DFT results

formula	case	functional	remark	result
gaseous NbOBr3	name: tribromooxoniobium	ωB97M-V//ωB97X-D3(BJ)	-	contribution of niobium 4d atomic orbitals to the molecular orbital holding the excess electron in the relaxed anion 69 %; contribution of bromine 4p atomic orbitals to the molecular orbital holding the excess electron in the relaxed anion 24 %; fraction of the excess-electron orbital not spanned by the occupied free-atom shells at the anion equilibrium geometry 6 %; √⟨r²⟩ of the excess-electron orbital at the anion's equilibrium structure 1.7 Å
gaseous Nb(OEt)4	name: tetraethoxoniobium	ωB97M-V//ωB97X-D3(BJ)	-	contribution of niobium 4d atomic orbitals to the molecular orbital holding the excess electron in the relaxed anion 68 %; contribution of niobium 5s atomic orbitals to the molecular orbital holding the excess electron in the relaxed anion 27 %; √⟨r²⟩ of the excess-electron orbital at the anion's equilibrium structure 1.7 Å
gaseous NbMe4	name: tetramethylniobium	ωB97M-V//ωB97X-D3(BJ)	-	contribution of niobium 4d atomic orbitals to the molecular orbital holding the excess electron in the relaxed anion 89 %; contribution of hydrogen 1s atomic orbitals to the molecular orbital holding the excess electron in the relaxed anion 8 %; √⟨r²⟩ of the excess-electron orbital at the anion's equilibrium structure 1.4 Å
gaseous NbO(OH)2	name: dihydroxooxoniobium	ωB97M-V//ωB97X-D3(BJ)	-	contribution of niobium 4d atomic orbitals to the molecular orbital holding the excess electron in the relaxed anion 55 %; contribution of niobium 5s atomic orbitals to the molecular orbital holding the excess electron in the relaxed anion 40 %; √⟨r²⟩ of the excess-electron orbital at the anion's equilibrium structure 1.9 Å
gaseous Nb(NtBu)Cl	name: (tert-butylimido)chloroniobium	ωB97M-V//ωB97X-D3(BJ)	a ground state's spin is unsure	contribution of niobium 4d atomic orbitals to the molecular orbital holding the excess electron in the relaxed anion 70 %; contribution of niobium 5s atomic orbitals to the molecular orbital holding the excess electron in the relaxed anion 24 %; fraction of the excess-electron orbital not spanned by the occupied free-atom shells at the anion equilibrium geometry 4 %; √⟨r²⟩ of the excess-electron orbital at the anion's equilibrium structure 1.6 Å